Computed values

CH3CHCHC(CH3)O on the Al/Ru-terminated (110) surface of RuAl / rev-vdW-DF2 / d_min(C–Ru), adsorbate C to surface Ru 2.14 Å / d_min(O–Al), adsorbate O to surface Al 1.94 Å / d_min(O–Ru), adsorbate O to surface Ru 2.22 Å / longest C-C bond length in the adsorbate 1.51 Å / d(C–O) in the adsorbate 1.38 Å
CH2CH2I on the (0001) surface of ruthenium precovered with 2.0 CH2CHCHCH2 species per nm², 1.02 nm² cell / rev-vdW-DF2 (remark: an adsorbed state may be short-lived) / d_min(C–Ru), adsorbate C to surface Ru 2.19 Å / d_min(I–Ru), adsorbate I to surface Ru 2.65 Å / longest C-H bond length in the adsorbate 1.11 Å / adsorbate C–C bond length 1.49 Å / d(C–I) in the adsorbate 2.28 Å